Calculated properties

When the reaction OMe* + aniline → NHPh* + MeOH on α-cristobalite SiO2(101) with 4.9 OCH3 per nm² (1.63 nm² cell) is calculated with ωB97M-V//r2SCAN+rVV10 (remark: r2SCAN+rVV10 missed its lab check on barriers), the ΔE‡ (from the adsorbed state) is 2.02 eV and the apparent activation energy relative to the separated reactants is 1.37 eV. When Fe_{i} in corundum (aluminum(III) oxide) (charge +1, spin 3/2, about Ci symmetry, nucleus: Fe with 6 O at 2.06 to 2.08 Å and 2 Al at 2.19 Å, part of the defect and with the most spin) is calculated with DFT-HSE06, the integrated spin magnetization in the atom's Voronoi volume is 2.779 electrons, the site-projected net spin of s character (PAW sphere) is 0.007 electrons, the Np↑ − Np↓ in the atom's PAW sphere is 0.011 electrons and the Nd↑ − Nd↓ in the atom's PAW sphere is 2.758 electrons. When a cell of 16 MgO formula units in the NaCl structure with 1 Be substituting for Mg (R3m, cell relaxed at zero pressure, pseudocubic frame with a ≤ b ≤ c) is calculated with DFT (LDA) (remark: the same calculation in PBEsol on the r2SCAN+rVV10 structure missed its lab check), the electronic dielectric constant along a is 3.13, the electronic dielectric constant ε∞ along b is 3.13 and the high-frequency dielectric constant along c is 3.13. We ran r2SCAN+rVV10 on the reaction Si-O + HF → Si-F + H-O of one molecule with one Si-O bond in porous OSG low-k dielectric (SiCOH) with Si:CH3 = 3:2 (represented by Si27C18O45H54) (in the product state for one 1.62 Å bond selected for its low-energy transition state, attacked Si coordinated to 3 O and 1 C, leaving O to 2 Si at 136° to that bond) (remark: the glass is a bond-switching model) and found that its net Bader charge of the silicon atom under attack is 3.15 e, its Bader effective charge of the departing O atom is -1.48 e, its Bader charge on the F atom of the molecule is -0.86 e and its atoms-in-molecules (AIM) net charge of the transferred hydrogen is 0.66 e. When an O atom (bonded to 2 Si at 1.60 Å with an angle of 163°; 5.5 Å from the defect's centre; 3.6 Å into the amorphous SiO2 from the interface) at interstitial H (charge +1; 4.8 Å into the amorphous SiO2 from the interface) in a stack of model 3 of the SiO2/Si(001) interface is calculated with PBEsol ΔSCF on HSE06 geometries (remark: atoms' shifts narrowly missed their lab check; one small model of the interface), the O 1s BE shift vs. the same atom without the defect is 0.49 eV, the O 1s chemical shift due to initial-state effects, relative to the same atom in the defect-free system is 0.48 eV and the final-state (screening) contribution to the O 1s binding energy shift relative to the same atom in the defect-free structure is 0.01 eV. When polar orthorhombic Hf0.5Zr0.5O2 (space group 29) with cation-site Y at 6.25% and compensating O vacancies on 1.56% of the O sublattice (epitaxially strained to the (001) plane of the polar phase at +3% biaxial strain, in its own lowest-energy orientation, single Hf15Zr15Y2O63 SQS) is calculated with DFT-PBEsol (remark: not checked against measurements), the smallest of the three pseudocubic lattice parameters is 4.958 Å, the second-longest pseudocubic lattice parameter is 5.201 Å and the longest pseudocubic lattice parameter is 5.411 Å. When Ga in place of one Co atom in the top plane of the ferromagnetic Co(0001) surface is calculated with rev-vdW-DF2, the h_Ga above the clean-surface top atomic plane is 0.35 Å, the off-center displacement of Ga is 0.35 Å, the nearest Ga–Co separation is 2.52 Å, the Bader charge on Ga is 0.14 e, the change in the slab's magnetic moment is -2.6 μB and the maximum displacement of the host atoms is 0.03 Å. When a Ga atom (bonded to 4 O; 3.77 Å from the defect) at interstitial H (charge +1; as a hydroxyl; nearest metals Zn at 2.3 Å, Zn at 2.4 Å, Zn at 2.5 Å, Zn at 2.8 Å and Zn at 3.2 Å) in amorphous gallium-zinc oxide (1:1 Ga:Zn) is calculated with LAK on r2SCAN geometries (remark: such values missed their lab check; a learned potential made the glass), the ⁷¹Ga C_Q is 17.1 MHz.